Q: What does r2SCAN+rVV10 give for AlCl3 adsorbed on the hydroxylated (10-10) surface of wurtzite ZnO carrying 3.0 terminal OH, 3.0 bridging OH and 3.0 H2O per nm² (associative (non-dissociative) adsorption at 0.75 nm⁻²) (remark: a bond of the surface opens)?
A: The substrate deformation energy E_def,sub is 2.40 eV, the adsorbate preparation energy is 2.52 eV, the adsorbate-surface interaction energy E_int at the adsorbed geometry is -7.63 eV, the nonlocal dispersion contribution to the adsorption energy is -0.47 eV, the zero-point vibrational energy difference upon adsorption is 0.04 eV and the maximum adsorbate vibrational wavenumber (harmonic approximation) is 638 1/cm.

Task: estimate the r2SCAN+rVV10//rev-vdW-DF2 result for the reaction W(N(CH3)2)* → W(CH3NCH2)* + H* on W(110) (remark: this method puts whole depositions too far uphill).
Answer: ΔE of reaction with adsorbates at infinite separation -0.97 eV

Task: estimate the ωB97M-V/C-PCM//B3LYP-D4 result for the cleavage of the Si–N bond by aqueous HF2⁻ in the Si(NH2)3-N(CH3)SiH3 cluster model of SiCN (with 3 extra explicit water molecules and 1 M etchant, via an associative route) (remark: this method missed its lab check).
Answer: ΔGRC relative to isolated reactants (T = 25 °C) 40.6 kJ mol⁻¹, activation free energy from the separated reactants to the first transition state (Si–F bond formation) at 25 °C 57.5 kJ mol⁻¹, free energy of intermediate 1 (adduct) at 25 °C with respect to the separated reactants -2.1 kJ mol⁻¹, free energy of intermediate 2 (an adduct) with respect to the isolated reactants at 25 °C 63.8 kJ mol⁻¹, G_rel of the 3rd intermediate (adduct, T = 25 °C, zero at isolated reactants) 16.6 kJ mol⁻¹ and ΔG(isolated reactants → Si–N cleavage TS4) at 25 °C 29.0 kJ mol⁻¹

Task: estimate the RPBE//r2SCAN+rVV10 result for the reaction Ba(CH3)* + F* → Ba vacancy + BaF(CH3)(g) at a top Ba atom (originally bonded to 7 F) on BaF2 (111) surface (A = 1.48 nm² per surface cell) (remark: not checked against measurements).
Answer: energy to desorb the etch product 3.88 eV

Q: What does dielectric-dependent range-separated hybrid r2SCAN give for silicon–nitrogen-vacancy complex, with silicon on the boron sublattice, in a free-standing hexagonal BN monolayer (remark: such values missed their lab check)?
A: The (+/0) charge transition level above the VBM is 2.34 eV, the defect level ε(+1/0) with respect to the vacuum level is -5.51 eV, the (0/−) charge transition level above the VBM is 6.04 eV and the defect level ε(0/-1) with respect to the vacuum level is -1.80 eV.

Q: What does r2SCAN give for decohesion between adjacent (111) planes in Ag [Fm-3m] (fracture between adjacent planes of atoms initially 2.37 Å apart)?
A: The traction at a rigid opening displacement of 0.15 Å is 7.21 GPa, the traction at a rigid opening displacement of 0.3 Å is 10.7 GPa, the traction at a rigid opening displacement of 0.45 Å is 11.9 GPa, the traction at a rigid opening displacement of 0.51 Å is 12.0 GPa, the traction at a rigid opening displacement of 0.6 Å is 11.8 GPa and the traction at a rigid opening displacement of 0.8 Å is 10.8 GPa.

Task: estimate the harmonic transition-state theory on rev-vdW-DF2 result for the bond scission of adsorbed SiCl2CH3 that gives CH3* and SiCl2* on the Si-terminated (110) surface of Mo3Si (remark: this method missed its lab check on barriers).
Answer: log10(kf/s⁻¹) at 200 °C 1.3, log10(kf/s⁻¹) at 300 °C 3.3, log10(kf/s⁻¹) at 400 °C 4.7 and log10 of the backward rate constant in site⁻¹ s⁻¹ at 300 °C and unit coverages 4.9

Task: estimate the HSE06 result for the vacancy–C complex (V_Si–C_Si) in zinc blende Si0.5Ge0.5 (an ordered alloy, charge +1, spin 1/2, about Cs symmetry, nucleus: Ge with 1 C at 2.08 Å and 3 Si at 2.44 Å, 3.41 Å from the atom with the most spin) (remark: sensitive to the k-mesh; the isotropic part lacks core polarization).
Answer: ⁷³Ge A-tensor principal component with the smallest absolute value -7.35 MHz, ⁷³Ge principal hyperfine coupling constant of intermediate magnitude -7.91 MHz and largest-magnitude principal value of the ⁷³Ge hyperfine tensor -11.9 MHz